Ti4TaNbMo6 [Cm]
functional: PBEsol
formation enthalpy: -0.13 eV/atom

BaPtSe [P63/mmc]
functional: LDA
remark: doubtful: it includes the strain energy of another functional's geometry
formation enthalpy: -1.15 eV/atom

RbLiCd3O4 [Cm]
functional: LDA
remark: doubtful: it includes the strain energy of another functional's geometry
formation enthalpy: -1.44 eV/atom

Cs4ZnAsP [R3m]
functional: MACE-MPA-0+D3(BJ) (machine-learned potential)
formation enthalpy: -0.38 eV/atom